Computed values

When the S–vacancy complex (SSi–VSi) in silicon-I (charge +1, spin 1/2, about Cs symmetry, nucleus: Si with 3 Si at 2.34 Å, with the most spin) is calculated with DD-PBE0 on HSE06 geometries (remark: the isotropic part lacks core polarization), the ²⁹Si Fermi contact term is -264 MHz and the b(²⁹Si) (A∥ = a + 2b) is -52.0 MHz.